| compound | symmetry | case | functional | remark | magnetic moment per atom [Bohr magnetons per atom] |
|---|---|---|---|---|---|
| Rb4RuO4 | C2/m | on the lattice of Cs4RuO4 | DFT (PBEsol) | - | 0.22 |
| Rb2NaFeH6 | P-3m1 | - | DFT (PBEsol) | - | 0.10 |
| hexagonal Fe₃Ni₂Y | P6/mmm | - | PBEsol+SOC | - | 1.20 |
| rhombohedral Al₅Co₂IrNi₂ | R3m | - | DFT (PBEsol) | - | 0.12 |
| trigonal BaFeO₈S₂ | P3̄m1 | +1.5% axial strain in the [0001] direction | MS-PBEl | - | 0.33 |
| RbTiBr3 | P63/mmc | -1.6% biaxial strain in the (11-20) plane | OFR2 | doubtful: the k-mesh, or the interpolation on it, may be too coarse | 0.28 |
| tetragonal BrCoLaNb₂O₇ | P4/mmm | +1.5% biaxial strain parallel to (001) | LAK | - | 0.25 |
| Ni4Pt3 | Imm2 | - | r2SCAN meta-GGA | - | 0.61 |
| ZrMnPd6 | P4/mmm | - | DFT (PBEsol) | - | 0.52 |
| trigonal CoIO₆Rb | P312 | - | DFT (PBEsol) | - | 0.11 |
| orthorhombic Al₃Fe₅ | Cmmm | -1.5% axial strain in the [001] direction | DFT (PBEsol) | - | 0.42 |
| trigonal Co₄NbTa | P3̄m1 | - | HSE06 hybrid DFT | - | 1.59 |
| LiSc2OsO6 | P21/c | - | r2SCAN meta-GGA | - | 0.30 |
| trigonal Co₈IrPt | P3m1 | - | DFT (PBEsol) | - | 1.36 |
| tetragonal Au₉MnTa₂ | P4/mmm | - | DFT-LDA | - | 0.37 |
| tetragonal CuGdMg₂ | I4/mmm | - | HSE12s | - | 0.00 |